{"formula": "Pb4SnS2Te3", "sg": "R-3m", "xc": "PBEsol", "shear modulus (Hill average) [GPa]": 28.94, "Young's modulus (Hill average) [GPa]": 72.95, "elastic constant C11 [GPa]": 87.63, "elastic constant C12 [GPa]": 26.06, "elastic constant C13 [GPa]": 39.71}
{"formula": "cubic ordered Al₀.₇₅In₀.₂₅P", "sg": "#215", "xc": "WC", "hole mass (harmonic mean over directions) [m_e]": 0.346, "energy of mixing from AlP and InP in the F-43m structure [meV/atom]": 9.154}